DFT results

In₆AgCuNi₄ (P2/m, monoclinic), [100] axis strained uniaxially by +2.4%; vdW-DF2; electronic DOS in a window of about ±0.4 eV centered on the Fermi energy 0.459 states/eV per atom
Ga₂AuSb₃As₆ (P3m1, trigonal); r²SCAN-L; electronic DOS in a window of about ±0.4 eV centered on the Fermi energy 0.343 states/eV per atom